Relaxed structures from a DFT study of As on Ge's site at the perfect screw dislocation in Ge (Fd-3m)

They can include metastable forms and reference structures, such as a clean host or a free molecule. Learned potentials proposed many of the starting structures, and made any amorphous part.

The defect in the dipole's cell (AsGe575, charge +1), relaxed in r2SCAN:
576
Lattice="21.2816 -19.7002 2.0054 20.7081 19.7002 -2.014 0 0 16.0607" pbc="T T T"
Ge 30.151 10.283 -0.958
Ge 13.867 6.9 -0.659
Ge 27.807 7.042 -0.707
Ge 13.869 9.359 -0.731
Ge 27.823 9.494 -0.729
Ge 16.187 10.197 -0.585
Ge 16.187 12.656 -0.564
Ge 25.483 13.596 -0.593
Ge 18.552 6.132 -0.481
Ge 25.5 6.193 -0.519
Ge 20.864 6.979 -0.461
Ge 20.854 9.439 -0.516
Ge 23.169 10.286 -0.547
Ge 23.164 12.748 -0.512
Ge 18.5 13.501 -0.486
Ge 25.504 3.734 -0.385
Ge 18.48 15.96 -0.369
Ge 23.205 2.88 -0.299
Ge 18.587 3.675 -0.331
Ge 20.786 16.816 -0.335
Ge 20.727 19.272 -0.097
Ge 27.872 -0.388 0.036
Ge 16.452 0.374 -0.026
Ge 40.826 0.395 -0.043
Ge 14.195 -0.478 0.053
Ge 5.845 0.474 0.07
Ge 36.113 3.604 0.082
As 32.25 3.854 0.123
Ge 25.752 -3.667 0.418
Ge 14.117 -2.941 0.379
Ge 30.103 0.527 0.369
Ge 5.724 2.922 0.355
Ge 28.071 -2.823 0.562
Ge 8.056 3.671 0.618
Ge 11.836 -3.872 0.676
Ge 8.05 6.15 0.723
Ge 11.821 -6.291 0.763
Ge 30.456 -6.971 0.862
Ge 10.359 9.42 1.003
Ge 31.307 9.579 1.048
Ge 9.461 -6.961 1.105
Ge 10.363 6.952 1.086
Ge 31.253 7.162 1.075
Ge 32.769 -6.164 1.208
Ge 12.694 10.196 1.225
Ge 32.755 -3.679 1.296
Ge 28.934 6.317 1.316
Ge 26.663 10.306 1.325
Ge 7.066 -2.77 1.44
Ge 12.761 2.796 1.404
Ge 15.053 6.103 1.399
Ge 17.363 9.393 1.438
Ge 24.341 9.474 1.447
Ge 26.668 12.772 1.367
Ge 15.001 13.503 1.409
Ge 35.079 -2.903 1.508
Ge 28.769 3.894 1.462
Ge 17.372 6.935 1.499
Ge 24.342 7.014 1.497
Ge 19.678 10.238 1.488
Ge 19.67 12.696 1.517
Ge 21.982 13.543 1.517
Ge 4.752 -3.637 1.557
Ge 15.078 3.641 1.555
Ge 22.032 6.163 1.56
Ge 21.956 16 1.642
Ge 10.763 -0.566 1.672
Ge 34.968 -0.43 1.749
Ge 19.758 2.849 1.715
Ge 26.558 2.909 1.675
Ge 22.06 3.704 1.703
Ge 26.621 0.442 1.944
Ge 37.304 0.36 1.896
Ge 17.543 -0.459 2.044
Ge 24.366 -0.414 2.015
Ge 2.3 0.436 1.961
Ge 12.979 0.368 1.967
Ge 19.844 0.396 1.995
Ge 6.985 -0.335 2.1
Ge 20.074 -16.851 2.227
Ge 37.163 2.805 2.171
Ge 22.371 -15.988 2.269
Ge 22.23 -3.711 2.31
Ge 17.598 -2.915 2.283
Ge 22.328 -13.531 2.415
Ge 19.95 -7.012 2.439
Ge 22.264 -6.168 2.449
Ge 15.29 -3.755 2.389
Ge 24.534 -2.858 2.356
Ge 4.556 3.74 2.37
Ge 17.661 -12.783 2.46
Ge 24.641 -12.688 2.496
Ge 17.643 -10.318 2.524
Ge 24.634 -10.228 2.538
Ge 19.962 -9.472 2.477
Ge 15.302 -6.21 2.529
Ge 15.339 -13.642 2.55
Ge 26.952 -6.925 2.619
Ge 10.628 -2.887 2.622
Ge 26.95 -9.383 2.68
Ge 29.3 -3.655 2.695
Ge 32.253 3.927 2.743
Ge 12.969 -9.477 2.763
Ge 12.987 -7.029 2.758
Ge 29.289 -6.129 2.81
Ge 9.213 3.009 2.751
Ge 9.113 0.601 3.038
Ge 30.081 0.63 3.001
Ge 32.469 6.33 2.988
Ge 30.135 10.342 3.117
Ge 33.975 -7.048 3.213
Ge 8.291 -6.113 3.19
Ge 11.554 6.114 3.165
Ge 8.315 -3.642 3.29
Ge 31.608 -2.885 3.337
Ge 30.031 3.05 3.341
Ge 11.563 3.643 3.312
Ge 13.864 9.398 3.287
Ge 27.815 9.519 3.332
Ge 13.876 6.932 3.361
Ge 27.797 7.063 3.373
Ge 16.187 10.217 3.417
Ge 16.176 12.68 3.428
Ge 25.48 13.583 3.414
Ge 36.263 -3.725 3.523
Ge 18.547 6.121 3.533
Ge 25.49 6.21 3.518
Ge 20.852 9.431 3.497
Ge 23.168 10.278 3.468
Ge 23.164 12.737 3.5
Ge 18.495 13.514 3.523
Ge 38.582 -2.911 3.647
Ge 3.551 -2.839 3.622
Ge 16.268 2.813 3.625
Ge 20.859 6.972 3.555
Ge 18.473 15.974 3.637
Ge 18.58 3.663 3.685
Ge 25.467 3.753 3.681
Ge 20.78 16.824 3.676
Ge 23.188 2.887 3.757
Ge 38.533 -0.452 3.865
Ge 27.954 -0.34 3.902
Ge 33.937 0.394 3.897
Ge 40.837 0.399 3.936
Ge 20.706 19.279 3.934
Ge 3.392 -0.395 3.957
Ge 21.002 -0.43 4.036
Ge 16.315 0.367 3.997
Ge 23.282 0.431 4.012
Ge 5.649 0.458 4.047
Ge 13.995 -0.491 4.104
Ge 23.537 -16.812 4.247
Ge 18.804 -16.034 4.219
Ge 18.763 -3.737 4.309
Ge 21.068 -2.885 4.286
Ge 31.747 -0.566 4.305
Ge 36.039 3.655 4.291
Ge 18.831 -13.579 4.441
Ge 21.15 -12.73 4.432
Ge 18.789 -6.195 4.441
Ge 25.737 -3.648 4.43
Ge 14.117 -2.939 4.395
Ge 33.71 2.828 4.402
Ge 5.73 2.921 4.367
Ge 25.812 -13.505 4.506
Ge 21.136 -10.269 4.486
Ge 16.478 -9.49 4.55
Ge 23.456 -9.425 4.529
Ge 16.475 -7.03 4.522
Ge 23.448 -6.962 4.483
Ge 28.053 -2.781 4.547
Ge 14.145 -12.78 4.63
Ge 25.769 -6.116 4.58
Ge 28.132 -12.688 4.685
Ge 14.161 -10.323 4.703
Ge 28.129 -10.231 4.702
Ge 11.781 -3.678 4.655
Ge 8.005 3.86 4.671
Ge 11.776 -6.154 4.77
Ge 8.006 6.279 4.753
Ge 30.464 -6.987 4.884
Ge 30.457 -9.448 4.958
Ge 10.365 9.427 5.018
Ge 10.36 6.966 5.093
Ge 31.302 7.057 5.058
Ge 31.332 9.502 5.056
Ge 9.448 -6.909 5.163
Ge 32.818 -6.293 5.209
Ge 32.824 -3.871 5.277
Ge 29.001 6.195 5.327
Ge 12.693 10.209 5.27
Ge 7.079 -2.814 5.426
Ge 15.052 6.088 5.411
Ge 17.363 9.394 5.441
Ge 26.639 10.337 5.356
Ge 26.647 12.79 5.398
Ge 15.015 13.482 5.431
Ge 35.099 -2.917 5.54
Ge 12.774 2.758 5.453
Ge 28.966 3.718 5.474
Ge 17.371 6.932 5.511
Ge 24.331 7.02 5.527
Ge 24.331 9.479 5.474
Ge 19.681 10.238 5.499
Ge 19.673 12.699 5.522
Ge 21.989 13.547 5.527
Ge 4.76 -3.658 5.559
Ge 15.089 3.621 5.576
Ge 22.023 6.169 5.582
Ge 21.966 16.008 5.647
Ge 9.084 0.55 5.679
Ge 19.742 2.852 5.741
Ge 26.66 2.924 5.678
Ge 22.039 3.712 5.738
Ge 35.18 -0.441 5.822
Ge 37.448 0.374 5.933
Ge 26.818 0.473 5.93
Ge 17.538 -0.462 6.011
Ge 6.868 -0.385 5.963
Ge 24.504 -0.396 6.026
Ge 2.299 0.433 6.02
Ge 19.82 0.397 5.986
Ge 12.863 0.324 6.134
Ge 20.008 -16.847 6.198
Ge 37.255 2.818 6.239
Ge 22.331 -15.998 6.255
Ge 22.244 -3.696 6.329
Ge 17.589 -2.916 6.291
Ge 22.326 -13.54 6.425
Ge 15.285 -3.762 6.408
Ge 24.555 -2.843 6.383
Ge 4.549 3.737 6.365
Ge 17.652 -12.759 6.475
Ge 24.642 -12.697 6.509
Ge 17.647 -10.299 6.541
Ge 19.966 -9.459 6.496
Ge 19.958 -7 6.459
Ge 15.302 -6.218 6.536
Ge 22.274 -6.156 6.467
Ge 15.33 -13.593 6.584
Ge 24.63 -10.239 6.551
Ge 26.947 -6.956 6.625
Ge 9.215 2.874 6.615
Ge 12.974 -9.485 6.743
Ge 26.956 -9.422 6.686
Ge 12.979 -7.026 6.722
Ge 29.267 -3.665 6.676
Ge 32.489 3.654 6.703
Ge 29.27 -6.137 6.815
Ge 10.629 -3.017 6.79
Ge 31.731 -0.611 6.943
Ge 32.522 6.126 6.922
Ge 10.732 -0.608 7.066
Ge 30.156 10.283 7.121
Ge 8.265 -6.098 7.239
Ge 31.621 -3.025 7.207
Ge 11.532 6.107 7.172
Ge 33.975 -7.034 7.278
Ge 11.52 3.634 7.294
Ge 27.815 7.051 7.335
Ge 13.87 9.359 7.295
Ge 27.823 9.501 7.315
Ge 8.274 -3.636 7.354
Ge 30.195 2.899 7.443
Ge 13.868 6.901 7.369
Ge 16.19 10.194 7.429
Ge 16.193 12.649 7.439
Ge 25.479 13.599 7.449
Ge 36.286 -3.761 7.532
Ge 25.509 6.199 7.524
Ge 20.851 9.442 7.518
Ge 23.167 10.29 7.492
Ge 23.16 12.751 7.523
Ge 18.504 13.499 7.536
Ge 3.572 -2.842 7.626
Ge 18.551 6.136 7.553
Ge 20.863 6.982 7.578
Ge 18.489 15.957 7.647
Ge 38.592 -2.918 7.669
Ge 16.284 2.822 7.658
Ge 18.586 3.678 7.714
Ge 25.526 3.743 7.688
Ge 20.793 16.815 7.685
Ge 33.877 0.324 7.812
Ge 23.223 2.888 7.76
Ge 38.555 -0.465 7.923
Ge 20.742 19.27 7.918
Ge 3.533 -0.393 7.975
Ge 20.981 -0.428 8.027
Ge 16.453 0.375 8.008
Ge 23.281 0.43 7.982
Ge 40.835 0.399 7.974
Ge 14.196 -0.478 8.087
Ge 27.854 -0.389 8.051
Ge 5.851 0.468 8.095
Ge 23.522 -16.808 8.244
Ge 18.861 -16.022 8.256
Ge 18.756 -3.732 8.321
Ge 21.062 -2.882 8.298
Ge 30.071 0.559 8.325
Ge 36.09 3.622 8.337
Ge 18.837 -13.567 8.449
Ge 21.153 -12.725 8.441
Ge 25.75 -3.669 8.446
Ge 14.118 -2.941 8.412
Ge 5.729 2.918 8.371
Ge 25.813 -13.506 8.527
Ge 21.141 -10.267 8.499
Ge 23.459 -9.426 8.543
Ge 16.466 -7.034 8.54
Ge 23.45 -6.966 8.498
Ge 18.781 -6.192 8.456
Ge 33.782 2.743 8.545
Ge 16.473 -9.493 8.57
Ge 25.77 -6.131 8.591
Ge 28.068 -2.822 8.588
Ge 8.058 3.668 8.64
Ge 14.145 -12.774 8.651
Ge 14.145 -10.306 8.721
Ge 28.125 -10.216 8.747
Ge 11.838 -3.874 8.711
Ge 28.125 -12.669 8.75
Ge 11.824 -6.293 8.8
Ge 8.05 6.147 8.75
Ge 30.46 -6.977 8.891
Ge 30.461 -9.444 8.973
Ge 31.357 6.948 9.029
Ge 10.358 9.414 9.032
Ge 10.362 6.948 9.115
Ge 31.365 9.419 9.053
Ge 9.466 -6.961 9.167
Ge 32.776 -6.18 9.238
Ge 32.783 -3.703 9.329
Ge 28.995 6.281 9.318
Ge 12.694 10.186 9.256
Ge 12.755 2.795 9.436
Ge 29.021 3.864 9.427
Ge 15.049 6.104 9.43
Ge 26.668 10.3 9.368
Ge 26.667 12.767 9.407
Ge 15.024 13.44 9.434
Ge 7.065 -2.773 9.484
Ge 17.367 6.941 9.529
Ge 24.352 7.013 9.538
Ge 17.357 9.4 9.466
Ge 24.343 9.474 9.486
Ge 19.673 10.241 9.519
Ge 19.665 12.699 9.546
Ge 21.977 13.547 9.549
Ge 4.747 -3.634 9.594
Ge 35.128 -2.979 9.551
Ge 15.069 3.642 9.588
Ge 22.039 6.165 9.597
Ge 10.76 -0.569 9.708
Ge 26.734 2.915 9.682
Ge 21.95 16.004 9.674
Ge 35.047 -0.54 9.795
Ge 19.768 2.852 9.759
Ge 22.078 3.705 9.754
Ge 37.354 0.351 9.935
Ge 24.382 -0.403 10.046
Ge 2.312 0.435 9.981
Ge 12.976 0.367 10
Ge 19.846 0.398 10.03
Ge 26.643 0.449 9.975
Ge 17.544 -0.459 10.078
Ge 6.982 -0.337 10.136
Ge 20.075 -16.844 10.212
Ge 37.367 2.807 10.221
Ge 22.373 -15.985 10.267
Ge 22.237 -3.705 10.34
Ge 17.597 -2.917 10.316
Ge 22.325 -13.529 10.44
Ge 15.289 -3.761 10.421
Ge 24.543 -2.851 10.385
Ge 4.567 3.74 10.382
Ge 17.66 -12.769 10.492
Ge 24.639 -12.688 10.523
Ge 19.966 -9.466 10.509
Ge 19.954 -7.006 10.47
Ge 22.269 -6.162 10.48
Ge 15.341 -13.614 10.593
Ge 17.648 -10.308 10.557
Ge 24.634 -10.228 10.566
Ge 26.954 -6.927 10.646
Ge 15.302 -6.219 10.561
Ge 26.951 -9.385 10.708
Ge 29.313 -3.66 10.716
Ge 10.625 -2.893 10.657
Ge 12.986 -9.502 10.79
Ge 12.988 -7.051 10.79
Ge 29.293 -6.133 10.836
Ge 9.205 3.007 10.781
Ge 32.613 3.599 10.844
Ge 30.105 0.588 10.964
Ge 32.573 6.072 10.958
Ge 9.109 0.599 11.073
Ge 30.186 10.226 11.13
Ge 33.979 -7.062 11.246
Ge 8.296 -6.129 11.242
Ge 11.549 6.112 11.196
Ge 8.315 -3.651 11.336
Ge 30.25 2.983 11.347
Ge 11.555 3.641 11.343
Ge 13.861 9.395 11.322
Ge 31.631 -2.904 11.355
Ge 13.871 6.929 11.394
Ge 27.843 7.02 11.384
Ge 27.841 9.48 11.354
Ge 25.475 13.584 11.445
Ge 36.315 -3.818 11.539
Ge 25.525 6.194 11.543
Ge 20.847 9.434 11.528
Ge 16.187 10.206 11.458
Ge 23.162 10.28 11.499
Ge 16.18 12.663 11.477
Ge 23.158 12.74 11.532
Ge 18.541 6.127 11.564
Ge 20.855 6.975 11.584
Ge 18.495 13.506 11.56
Ge 38.608 -2.935 11.674
Ge 3.544 -2.835 11.656
Ge 16.26 2.811 11.654
Ge 18.569 3.666 11.713
Ge 25.586 3.736 11.695
Ge 18.476 15.964 11.678
Ge 20.779 16.821 11.715
Ge 23.266 2.886 11.784
Ge 38.583 -0.478 11.888
Ge 27.983 -0.354 11.919
Ge 34.063 0.263 11.92
Ge 3.387 -0.391 11.99
Ge 16.31 0.365 12.028
Ge 23.298 0.431 12.046
Ge 40.876 0.388 11.962
Ge 20.711 19.274 11.978
Ge 13.992 -0.497 12.135
Ge 21.012 -0.427 12.068
Ge 5.644 0.462 12.08
Ge 23.554 -16.811 12.248
Ge 18.942 -16.027 12.256
Ge 18.766 -3.738 12.339
Ge 21.073 -2.883 12.317
Ge 31.798 -0.572 12.263
Ge 36.273 3.626 12.284
Ge 14.113 -2.946 12.426
Ge 5.72 2.923 12.397
Ge 18.843 -13.572 12.471
Ge 25.813 -13.505 12.531
Ge 21.158 -12.722 12.464
Ge 21.143 -10.263 12.517
Ge 23.453 -6.96 12.512
Ge 18.791 -6.196 12.473
Ge 25.744 -3.649 12.456
Ge 16.482 -9.497 12.587
Ge 23.462 -9.421 12.56
Ge 16.476 -7.037 12.555
Ge 25.773 -6.115 12.608
Ge 28.063 -2.791 12.569
Ge 34.072 2.647 12.578
Ge 14.174 -12.797 12.669
Ge 28.132 -12.691 12.713
Ge 14.167 -10.34 12.742
Ge 28.128 -10.235 12.731
Ge 11.779 -3.694 12.686
Ge 7.997 3.859 12.702
Ge 11.779 -6.175 12.798
Ge 8.003 6.278 12.783
Ge 30.46 -6.996 12.913
Ge 30.455 -9.455 12.987
Ge 31.368 6.853 13.075
Ge 10.357 6.965 13.125
Ge 10.361 9.425 13.05
Ge 31.374 9.364 13.09
Ge 9.472 -6.989 13.186
Ge 32.813 -6.309 13.24
Ge 32.826 -3.892 13.307
Ge 12.689 10.206 13.305
Ge 15.048 6.087 13.442
Ge 29.024 6.154 13.361
Ge 26.648 10.321 13.368
Ge 26.652 12.777 13.417
Ge 35.151 -3.068 13.548
Ge 7.072 -2.808 13.456
Ge 12.766 2.756 13.482
Ge 29.121 3.685 13.49
Ge 17.367 6.932 13.546
Ge 24.338 7.013 13.54
Ge 17.36 9.394 13.483
Ge 24.334 9.473 13.493
Ge 19.677 10.238 13.533
Ge 15.014 13.46 13.487
Ge 4.754 -3.656 13.593
Ge 15.081 3.619 13.605
Ge 22.026 6.167 13.602
Ge 19.671 12.698 13.561
Ge 21.986 13.548 13.561
Ge 9.079 0.551 13.712
Ge 26.766 2.904 13.722
Ge 22.049 3.708 13.738
Ge 21.962 16.008 13.686
Ge 35.276 -0.653 13.797
Ge 19.747 2.85 13.753
Ge 37.487 0.339 13.942
Ge 17.536 -0.466 14.039
Ge 6.86 -0.38 13.998
Ge 19.819 0.394 14.012
Ge 26.853 0.454 13.96
Ge 24.523 -0.397 14.058
Ge 2.3 0.434 14.06
Ge 20.127 -16.855 14.218
Ge 12.858 0.323 14.162
Ge 37.472 2.805 14.218
Ge 22.409 -15.995 14.279
Ge 17.586 -2.921 14.32
Ge 15.281 -3.77 14.439
Ge 22.25 -3.695 14.359
Ge 24.564 -2.844 14.412
Ge 4.553 3.739 14.41
Ge 22.34 -13.538 14.454
Ge 17.665 -12.763 14.518
Ge 24.651 -12.693 14.539
Ge 19.971 -9.459 14.529
Ge 19.961 -7 14.49
Ge 22.278 -6.154 14.497
Ge 15.352 -13.628 14.62
Ge 17.653 -10.303 14.578
Ge 24.635 -10.235 14.581
Ge 15.297 -6.23 14.567
Ge 9.207 2.875 14.649
Ge 26.959 -9.421 14.716
Ge 26.947 -6.957 14.655
Ge 29.263 -3.669 14.701
Ge 12.972 -9.506 14.77
Ge 12.973 -7.043 14.755
Ge 29.269 -6.139 14.844
Ge 10.627 -3.02 14.815
Ge 31.704 -0.608 14.899
Ge 10.729 -0.611 15.093
Ge 34.048 2.59 15.145
Ge 8.27 -6.114 15.238
Ge 31.609 -3.017 15.222
Ge 11.53 6.107 15.204
Ge 32.474 6.198 15.192
Ge 33.969 -7.037 15.315
Ge 11.516 3.634 15.327
Ge 8.274 -3.647 15.367
Ge 36.286 -3.788 15.598
Ge 33.92 0.195 15.642
Ge 38.587 -2.929 15.711
Ge 3.567 -2.839 15.66
Ge 16.284 2.82 15.679
Ge 30.022 2.898 15.683
Ge 38.547 -0.475 15.961
Ge 3.528 -0.391 16.016
Ge 23.28 0.424 16.005
Ge 20.978 -0.433 16.052
Ge 23.531 -16.809 16.298
Ge 19.016 -16.024 16.266
Ge 18.753 -3.738 16.35
Ge 21.06 -2.888 16.326
Ge 18.863 -13.574 16.481
Ge 21.169 -12.72 16.474
Ge 21.15 -10.263 16.53
Ge 23.453 -6.963 16.529
Ge 18.777 -6.199 16.486
Ge 25.815 -13.503 16.56
Ge 16.463 -9.508 16.604
Ge 23.465 -9.421 16.574
Ge 16.459 -7.043 16.571
Ge 25.773 -6.129 16.622
Ge 14.13 -12.8 16.704
Ge 28.126 -12.667 16.783
Ge 14.123 -10.316 16.757
Ge 28.125 -10.213 16.779
Ge 30.461 -9.439 17.005
